Computed values

gas-phase reaction Hf(nBu)(NMe2)3 → HfH(NMe2)3 + C4H8, C4H8: 1-butene by CCSD(T)//PBE0-D3(BJ) (remark: not checked against measurements) -> reaction enthalpy at 298 K 109.3 kJ mol⁻¹
3C-SiC, carbon vacancy, 3C polytype, charge +1, spin 1/2, about Cs symmetry, nucleus: Si with 3 C at 1.86 to 1.90 Å, 3.22 Å from the atom with the most spin, mean of 2 alike by HSE06 (remark: the isotropic part lacks core polarization) -> isotropic part of the ²⁹Si hyperfine tensor -116 MHz, b(²⁹Si) (A∥ = a + 2b) -16.9 MHz
amorphous SiO$_{2}$ with one OH group per six Si atoms (Si$_{36}$O$_{75}$H$_{6}$ model), reaction Si-O + NH3 → Si-NH2 + H-O of one molecule with one Si-O bond, one scissile bond of 1.64 Å selected for a low-lying transition state, with 4 O around the target Si and 2 Si around the leaving O, whose other bond is at 120° to it by PBE0-D3(BJ) on r²SCAN+rVV10 geometries (remark: not checked against measurements; the glass is a bond-switching model) -> E(pre-reaction complex) − E(empty glass) − E(free molecule) -0.60 eV
amorphous InGaZnO4, O atom (of a hydroxyl; neighbours Ga at 1.91 Å (which has 5 O), In at 2.27 Å (6 O), In at 2.57 Å (6 O); H at 0.982 Å; 0.98 Å from the defect) at interstitial H (charge +1; as a hydroxyl; nearest metals Ga at 2.4 Å, In at 2.5 Å, In at 2.7 Å, In at 2.9 Å and In at 3.0 Å), 1 eV broadening, energy scale calibrated to ZnO's measured peak by LAK with a full core hole on r²SCAN geometries (remark: not checked against measurements; a learned potential made the glass) -> X-ray absorption cross-section σ at O K-edge peak 1 of 4 1.07 Mb, oxygen K-edge photoabsorption cross section at peak 2 of 4 1.02 Mb, absolute height of the 3rd of 4 oxygen K-edge absorption peaks 0.62 Mb, peak absorption cross section σ$_{peak}$ at the oxygen K edge (4th peak out of 4) 0.61 Mb
gaseous BBr, name: boron monobromide by B2GP-PLYP-D3(BJ)//ωB97X-D3(BJ) (remark: not checked against measurements) -> adiabatic electron affinity E$_{ea}$ 0.21 eV, anion vertical detachment energy 0.49 eV
Si, substitutional nickel, S = 1/2 center, net charge +1, symmetry ~C3v by HSE06 (remark: sensitive to the k-mesh) -> total spin population on the Ni atoms 0.34 electrons, total spin population on the Si atoms 0.66 electrons
gas-phase conversion of TaF$_{5}$ to Ta(CH$_{3}$O)F$_{4}$ via protonolysis by CH$_{3}$OH with release of HF by ωB97M-V//ωB97X-D3(BJ) -> quantum tunnelling correction factor at 100 °C from the Eckart model for the highest transition state 1, quantum tunnelling correction factor at 200 °C from the Eckart model for the highest transition state 1, quantum tunnelling correction factor at 300 °C from the Eckart model for the highest transition state 1, quantum tunnelling correction factor at 400 °C from the Eckart model for the highest transition state 1
GaP, substitutional cobalt impurity at the gallium site, 1 × 10^20 defects per cm^3, each with charge -1 and 3 unpaired electrons, no phonon scattering by free carriers by PBEsol (partly with r²SCAN force constants) + T-matrix and Boltzmann transport (remark: the same calculation in r2SCAN missed its lab check on dopants that give free carriers; leaves out scattering by the defect's spin or reorientation; the change in the bonds probably reaches beyond the atoms calculated) -> lattice thermal conductivity κ$_{L}$ at 300 K in the mass-only approximation for defect scattering 93.0 W/(m K)
TiC in Fm$\bar{3}$m, slip by 1/2[1-10] on (110), ε$_{zz}$ = −3% (z ∥ plane normal), enthalpy at the corresponding fixed σ$_{zz}$ by PBEsol on r²SCAN geometries (remark: not checked against measurements) -> unstable stacking-fault energy, relaxed only along the normal 3336 mJ/m²
the reaction CH3C(O)CHCCH2* → CH3CO* + CH2CCH* on Si-terminated IrSi(011) (axes b < a < c) by harmonic transition-state theory on rev-vdW-DF2 (remark: this method missed its lab check on barriers) -> log10 of the forward rate constant in s⁻¹ at 200 °C 3.7, log10 of the forward rate constant in s⁻¹ at 300 °C 5.2, log10 of the forward rate constant in s⁻¹ at 400 °C 6.2, 300 °C reverse rate constant per site at unit coverages, log10(k/s⁻¹) 7.5, common logarithm of the reaction probability per molecule striking the surface from the gas at 300 °C 0.0
gas-phase reaction Cu(acac)2 → Cu(acac)(CH3) + CH3C(O)CHCO, acac: acetylacetonate by PBE0-D3(BJ) (remark: the same calculation in ωB97M-V missed its lab check on main-group barriers; the saddle lies below the separated products; a bond opens before this saddle, over an unknown barrier) -> activation enthalpy at 298 K (one step) 234.3 kJ mol⁻¹, single-step activation entropy at 298 K and 1 bar 23 J/(mol K)
gaseous ZrCp(OH), name: (cyclopentadienyl)(hydroxo)zirconium by ωB97M-V//ωB97X-D3(BJ) (remark: a ground state's spin is unsure) -> proportion of Zr 4d character in the extra electron's orbital in the optimised anion structure 80 %, proportion of C 2p character in the extra electron's orbital in the optimised anion structure 12 %, fraction of the relaxed anion's excess-electron orbital outside the occupied free-atom shells 5 %, rms radius of the anion orbital holding the extra electron after geometry relaxation 1.9 Å